With r²SCAN+rVV10, we obtain for Ca2 O6 Sn1 Ti1 (P4/mmm, No. 123) (remark: doubtful: it includes the strain energy of another functional's geometry) a ΔH_f of -2.95 eV atom⁻¹. With PET-OMat-S (machine-learned potential), we obtain for Al2 Mo1 Rh1 (P4/mmm, No. 123) a ΔH_f of -0.48 eV atom⁻¹. With r²SCAN+D3(BJ)-ATM, we obtain for Ag3 As2 Ca3 P1 (P-6, No. 174) a ΔH_f of -0.91 eV atom⁻¹. Calculations on Br1 N1 Nb1 (Pmn2_1, No. 31) with r2SCAN yield a ΔH_f of -1.04 eV atom⁻¹. Calculations on ordered NbWS0.5Se3.5 (P3m1, No. 156) with r²SCAN+D3(BJ)-ATM (remark: doubtful: it includes the strain energy of another functional's geometry) yield a ΔH_f of -0.81 eV atom⁻¹. With PBE, we obtain for Cd1 Mg1 Te3 Zn1 (P3m1, No. 156) a ΔH_f of -0.59 eV atom⁻¹. With PET-MAD-S 1.6 (machine-learned potential), we obtain for Nb1 Si4 Ti1 (P2_1/m, No. 11) a ΔH_f of -0.50 eV atom⁻¹. Calculations on ordered In0.25Ga0.75As0.5Sb0.5 (Pm, No. 6) with PBE yield a ΔH_f of -0.17 eV atom⁻¹. Calculations on Bi2 Br3 P3 Sb2 (Cm, No. 8) with LDA (remark: doubtful: it includes the strain energy of another functional's geometry) yield a ΔH_f of -0.07 eV atom⁻¹. Calculations on ordered InP0.25As0.5Sb0.25 (Pm, No. 6) with LDA yield a ΔH_f of -0.16 eV atom⁻¹. With LDA, we obtain for Ge1 Pb1 Si14 (P-42m, No. 111) a ΔH_f of 0.08 eV atom⁻¹. Calculations on Au1 K1 Na2 O2 (Imm2, No. 44) with PBE yield a ΔH_f of -0.82 eV atom⁻¹. Calculations on Au2 Cu1 In1 Sn4 (Pmn2_1, No. 31) with PBE (remark: doubtful: it includes the strain energy of another functional's geometry) yield a ΔH_f of -0.04 eV atom⁻¹. With r2SCAN, we obtain for Sr2HfPbO6 (Fm-3m) a ΔH_f of -2.80 eV atom⁻¹. With SevenNet-l3i5 (machine-learned potential), we obtain for Co3 Cu3 Nb1 V1 (P-4m2, No. 115) a ΔH_f of 0.03 eV atom⁻¹. With r²SCAN+rVV10, we obtain for Sn2Se3Te (P3m1) (remark: doubtful: it includes the strain energy of another functional's geometry) a ΔH_f of -0.12 eV atom⁻¹.